DFT results

Task: estimate the ωB97M-V//ωB97X-D3(BJ) result for gaseous BH(CO) (name: carbonylhydridoboron).
Answer: B 2p weight in the excess-electron MO of the relaxed anion 51 %, O 2p weight in the excess-electron MO of the relaxed anion 24 %, C 2p weight in the excess-electron MO of the relaxed anion 21 %, weight of the relaxed anion's excess-electron orbital outside the span of the occupied free-atom shells 4 % and rms radius of the added electron's orbital at the anion equilibrium geometry 1.7 Å

Task: estimate the LDA result for the SnS-type GeSe monolayer (-2% armchair strain, transverse lattice parameter fixed, optimized from a polar starting geometry) (remark: not checked against measurements).
Answer: vacuum-aligned VBM (upper-side vacuum) -4.308 eV and energy of the conduction band bottom with the top-side vacuum level set to zero -3.584 eV